[r²SCAN on HSE06 geometries] AlN (aluminum nitride), Hf–vacancy complex (HfAl–VAl), charge -1, spin 1/2, about C1 symmetry, nucleus: Al with 4 N at 1.87 to 1.89 Å, 1.89 Å from the atom with the most spin (remark: the isotropic part lacks core polarization): isotropic ²⁷Al hyperfine coupling a = -25.7 MHz, axial ²⁷Al hyperfine coupling b (A∥ = a + 2b) = 1.01 MHz